Computed values

Q: What does r2SCAN+rVV10 give for isolated Sn(ads) at step B (triangular microfacet) of Cu(111)?
A: The first-neighbor distance to Cu at the foot of the step is 2.64 angstrom, the Bader charge at the foot of the step is 0.28 e and the magnitude of the Hirshfeld spin moment at the step's foot is 0.00 μ_B.